Simulation summary

HSE06 gives a Sr–Nb defect pair (Sr_{Zr}–Nb_{Zr}) in m-ZrO₂ (charge 0, spin 1/2, about C1 symmetry, nucleus: Zr with 7 O at 2.03 to 2.25 Å, 3.12 Å from the atom with the most spin) (remark: this charge is never the stable one; the isotropic part is numerically unsure by about 3 MHz; the isotropic part lacks core polarization) a ⁹¹Zr Fermi contact term A_iso of 4.32 MHz.
HSE06 gives Sr on Hf's site next to W on Hf's site in HfZrO4 (Pc) (polar orthorhombic phase, Hf and Zr in alternate (001) planes, charge -2, spin 1, about C1 symmetry, nucleus: Zr with 7 O at 2.04 to 2.25 Å, 3.43 Å from the atom with the most spin) (remark: hardly checked against measurements for such a metal; the isotropic part is numerically unsure by about 3 MHz; the isotropic part lacks core polarization) a ⁹¹Zr Fermi contact term A_iso of -5.90 MHz.